DFT results

compound, case, method, zero-point vibrational energy (ZPVE) correction to the barrier from the adsorbed state [eV], ZPE correction to the TS energy (relative to separated reactants) [eV], "change in zero-point energy upon adsorption, before any reaction [eV]", zero-point energy correction to the reaction energy (separated reactants to separated products) [eV]
α-cristobalite SiO2(101) with 4.9 single silanols per nm², "reaction Ge-O-H* + TiCl4 → Ge-O-TiCl3* + HCl (next cycle's ligand exchange; following O-H* + GeCl4 → O-GeCl3* + HCl and then O-GeCl3* + H2O → O-GeCl2(OH)* + HCl and then O-GeCl2(OH)* + H2O → O-GeCl(OH)2* + HCl and then O-GeCl(OH)2* + H2O → O-Ge(OH)3* + HCl; the grafted Ge is bonded to one O of the surface), 1.63 nm² cell", r²SCAN+rVV10, -0.17, -0.15, 0.02, -0.14